| compound | space group | case | functional | remark | result |
|---|---|---|---|---|---|
| In₆N₅As | P31m | uniaxial strain ε = -1.6% along [112̄0] | PET-OMAD-S (machine-learned potential) | - | volume 17.1 Å³ per atom |
| Al₃PAs₂ | I4̄m2 | lattice fixed to that of Ga₃PAs₂ | SevenNet-0+D3(BJ) (machine-learned potential) | without LO-TO splitting | top optical phonon 407 cm⁻¹ |